Formula, Space group, Case, Functional, Remark, Result, experiment
CrMgRbCsH₆, P3m1, spin-unpolarized, r2SCAN meta-GGA, -, length of lattice vector a 6.238 angstrom; lattice parameter c 4.992 angstrom; density 2.968 g cm⁻³; average nearest-neighbor distance ⟨d_NN⟩ 2.041 angstrom, -
NiYO₂, P4/mmm, constrained to the LaNiO₂ lattice, r2SCAN meta-GGA, doubtful, elastic constant C44 11.36 GPa; largest atomic spin magnetic moment 0.940 Bohr magnetons; VRH Poisson's ratio 0.319, -
C10H6Cl2N2S2, P-1, -, r2SCAN+D3(BJ), -, average electron effective mass 0.93 m_e, -
Ga₅Ir₂, C2/c, -3% uniaxial deformation along [010], GGA-PBEsol, -, DOS within ~0.4 eV of E_F 0.190 states/eV per atom; strain energy 8.429 meV per atom; axial stress under uniaxial loading (tensile positive) -5.696 GPa, -
Pb₄ZnSe₄Te, I4mm, -, HSE06 hybrid DFT, doubtful: it includes the strain energy of another functional's geometry, E_f -0.5 eV atom⁻¹, -
pyrochlore Sn₂Bi₂O₇, -, -, r2SCAN+D3(BJ), -, theoretical bandgap energy 3.1 eV, "Sn2Bi2O7 (phase not stated): optical gap 2.79 eV (powder, direct-transition Tauc plot, UV-vis diffuse reflectance)"
Co₂Fe₅Mn, Pmmm, -, r2SCAN meta-GGA, -, DOS within ~0.2 eV of E_F 0.601 states/eV per atom; spin polarization ratio near the Fermi energy -54.28 %; largest atomic spin magnetic moment 3.357 Bohr magnetons, -
ordered YTe₀.₅S₀.₅, P6₃/mmc, -, HSE03, -, mean atomic volume 25 A^3/atom, -
Pt₂NiCo, P-6m2, -, GGA-PBEsol, -, spin polarization ratio near the Fermi energy -68.98 %; Hill shear modulus 94.35 GPa; isotropic Young's modulus in the Voigt–Reuss–Hill (VRH) scheme 251.8 GPa; elastic constant C11 406.5 GPa; elastic constant C12 183.8 GPa; elastic constant C13 174.5 GPa, -
CaLaRu4Ge4, P4/mmm, -, MACE-MPA-0 (machine-learned potential), -, mean atomic volume 19 A^3/atom, -
Sr2Pd3ZnGa4, P-4m2, -, HSE06 hybrid DFT, -, DOS within ~0.2 eV of E_F 0.443 states/eV per atom, -
Ag₃Cd, P6₃/mmc, "under biaxial strain of +1.5% in the (0001) plane, other dimensions fixed", CHGNet 0.3.0 (machine-learned potential), -, strain energy 3.371 meV per atom; average in-plane stress (tensile positive) 1.870 GPa, -